{"formula": "trigonal KBaVF6", "sg": "P3m1", "case": "neutral Cu at an interstitial site (Cu_i), 27-atom cell, from the pure elements", "xc": "WC", "remark": "doubtful: it includes the strain energy of another functional's geometry", "defect formation energy [eV]": 3.26}
{"formula": "tetragonal CaLaZn", "sg": "I4mm", "case": "neutral vacant Ca site (VCa), 27-atom cell, from the pure elements", "xc": "GGA-PBEsol", "defect formation energy [eV]": 1.86}
{"formula": "trigonal TaWSSe3", "sg": "P3m1", "case": "neutral vacant Ta site (VTa) (next to 6 Se), 36-atom cell, from the pure elements", "xc": "MACE-MPA-0 (machine-learned potential)", "remark": "doubtful: it includes the strain energy of another functional's geometry", "defect formation energy [eV]": 3.73}
{"formula": "tetragonal Mg3ZrIr4", "sg": "P4/mmm", "case": "neutral vacant Mg site (VMg) (site 1 of 3), 32-atom cell, from the pure elements", "xc": "r²SCAN+SOC", "remark": "doubtful: it includes the strain energy of another functional's geometry", "defect formation energy [eV]": 3.95}